Calculated properties

[r2SCAN] Sb at the fcc Cu Σ5 (310)[001] symmetric tilt GB, A = 0.81 nm² per solute (remark: this method missed its lab check): segregation energy at the preferred site with respect to the substitutional position in bulk Cu (negative = exothermic) = -1.00 eV